Simulation summary

orthorhombic Al₆Mn was studied in r²SCAN, where its shear modulus equals 69 GPa and its elastic modulus equals 165 GPa. Within r²SCAN, the InN₂OSc₄Sr (010) surface [Cmcm, orthorhombic] is found to have a surface energy σ of 0.4 J/m2. Within r²SCAN, Hf5Ni21Pt5Te10 [I4] is found to have a magnetic moment per atom of 0.0 μ_B/atom. PdSe₂Th [P2₁/c, monoclinic] was studied in r²SCAN, where its E_form equals -1.5 eV/atom. Within r²SCAN, the Al₂SiTi (111) surface [Pmma, orthorhombic] is found to have a work function φ of 4.2 eV. Within r²SCAN, B₈HRe₈ [P6̄m2, hexagonal] (no spin) is found to have an E_form of -0.3 eV/atom. BiTeY [P4/nmm, tetragonal] was studied in r²SCAN, where its mean atomic volume equals 30 Å³ per atom. the IrOsTa (100) surface [Pnma, orthorhombic] was studied in r²SCAN, where its surface energy σ equals 2.6 J/m2.